compound & symmetry & system & observed & theory & calculated direct gap Eg,dir [eV] \\
\hline
ScIn2N3 & P3m1 & - & - & DFT-PBEsol & 0.713 \\
HfP₂S₆ & Fdd2 & biaxial ε∥ = -1%, (001) plane & - & TPSS & 2.519 \\
Ag₂TaNbO₆ & R3 & biaxial ε∥ = +2.4%, (0001) plane & - & TPSS & 1.997 \\
TiGeO₄ & Pnc2 & - & - & HSE03 & 4.133 \\
rutile (titania) & - & - & smallest direct gap = 3.2 eV (rutile) & PBE+SOC & 1.883 \\
Pb₃HfTi₂O₉ & Cmmm & - & - & PBEsol+U & 2.438 \\
GaAlBN₃ & P3m1 & - & - & r2SCAN0 & 5.784 \\
strontium gallium tantalate (Sr₂GaTaO₆) & I4/m & under uniaxial strain of -2% in the [001] direction & - & HSE06@PBE & 6.036 \\